With DFT-r2SCAN, we obtain for AgYSSe [Cmm2] a harmonic average of the effective mass of holes over crystal directions of 0.601 m_e.
With DFT-PBEsol, we obtain for K2Cs2OAt2 [I4/mmm] (remark: doubtful) a harmonic average of the effective mass of holes over crystal directions of 2.099 m_e.